trigonal S1 Se1 Zr1 [P-3m1, no. 164], nanosheet, 1-layer slab
functional: DFT-PBE
remark: doubtful
electron affinity: 5.59 eV